First-principles data

## LiLa2SbO6 (P21/c), (10-1) surface, ending in O over O and O, from the bulk band edges
DFT-r2SCAN results
EA: 1.55 eV

## NaMg(SO<sub>4</sub>)F (C2/c, monoclinic), (130) facet, terminated by 2 O, with OF beneath, from the bulk band edges
DFT-r2SCAN results
EA: 1.09 eV

## La<sub>2</sub>Bi<sub>4</sub>O<sub>9</sub> (C2, monoclinic), (201) facet, O-terminated, with Bi and O beneath, from the bulk band edges
DFT-HSE06 results
EA: 2.98 eV

## SrBi<sub>2</sub>B<sub>4</sub>O<sub>10</sub> (P-1, triclinic), (010) facet, terminated by a half-occupied layer of O, with B beneath, from the bulk band edges
DFT-r2SCAN results
EA: 1.99 eV

## BaAu<sub>2</sub>GeS<sub>4</sub> (C222<sub>1</sub>, orthorhombic), (011) facet, AuS-terminated, with 3 S beneath, from the bulk band edges
DFT-HSE06 results
EA: 4.07 eV

## SrZrSi<sub>2</sub>O<sub>7</sub> (P2<sub>1</sub>/c, monoclinic), (30-2) facet, SrZrSiO<sub>4</sub>-terminated, with O beneath, from the bulk band edges
DFT-HSE06 results
EA: 0.81 eV

## YP<sub>3</sub>O<sub>9</sub> (P2<sub>1</sub>/m, monoclinic), (001) facet, YO-terminated, with O and P beneath, from the bulk band edges
DFT-HSE06 results
EA: 0.00 eV

## TmNiBi (F-43m), (111) surface, ending in Bi over Ni, from the bulk band edges
DFT-r2SCAN results
remark: 4f levels left out
EA: 4.40 eV

## 10H-ZnS (P63mc), (11-20) surface, ending in ZnS over ZnS, from the bulk band edges
DFT-r2SCAN results
EA: 3.61 eV
lab value: ZnS (phase not stated): electron affinity 3.9 eV (300 K)

## KBrO<sub>4</sub> (Pnma, orthorhombic), (100) facet, O-terminated, with K beneath, from the bulk band edges
DFT-r2SCAN results
EA: 3.28 eV

## Sr5Cu2O8 (I4/mmm), (101) surface, ending in half a plane of O over 2 Sr, from the bulk band edges
DFT-r2SCAN results
EA: 4.24 eV

## Pd(NO<sub>3</sub>)<sub>2</sub> (P2<sub>1</sub>/c, monoclinic), (10-1) facet, terminated by a half-occupied layer of O, with N, O, a half-occupied layer of O, a half-occupied layer of O, Pd, N, O, a half-occupied layer of O and 2 O beneath, from the bulk band edges
DFT-HSE06 results
EA: 4.67 eV

## Ba5As3 (P63/mcm), (10-11) surface, ending in BaAs over Ba, from the bulk band edges
r²SCAN+rVV10 results
EA: 2.54 eV

## ZnNi<sub>4</sub>O<sub>5</sub> (C2/m, monoclinic), (101) facet, ZnNi<sub>4</sub>O<sub>5</sub>-terminated, with ZnNi<sub>4</sub>O<sub>5</sub> beneath, from the bulk band edges
DFT-HSE06 results
EA: 1.74 eV

## Cs2Al2As2O7 (Imm2), (010) surface, ending in half a plane of Cs2O over AlO, from the bulk band edges
DFT-HSE06 results
EA: 0.19 eV

## Be2SnGeP4 (I-4), (101) surface, ending in Be over P, from the bulk band edges
DFT-HSE06 results
EA: 3.91 eV